First-principles data

Crystal, Symmetry, Case, Method, Calculated band-gap energy [eV]
Fe3Co4Ge2, P-3m1, -, HSE06, 0.00
BaVAs2O8, C2/m, at 10 GPa, HSE06, 2.75
Ag2SiO3 (silver metasilicate), P212121, +0.8% uniaxial strain along [010], r²SCANh, 1.79
InGaSe2, P4/mmm, -, r²SCAN-L, 0.00
TiS (titanium monosulfide), P-6m2, +2.4% biaxial strain in the (11-20) plane, r²SCAN+rVV10, 0.00
VOF2 (vanadium oxydifluoride), Imm2, spins up-up-down-down, HSE06+D3(BJ), 3.58
AgS2TaO7, Cmcm, +1.6% biaxial strain in the (100) plane, r²SCAN0, 4.61
Ag2PbSnO4, P-6m2, at 9 GPa, PBEsol, 0.00
Ga2GeTe4, I-4m2, -, r2SCAN, 0.00
YBiO2Se, Cmcm, -, M06-SX, 2.53
Mg2SnCdSe4, C2/m, "+1.5% biaxial strain in the (010) plane, other dimensions held", B3LYP, 1.22
Ga3B2As5, Imm2, -, LDA, 0.49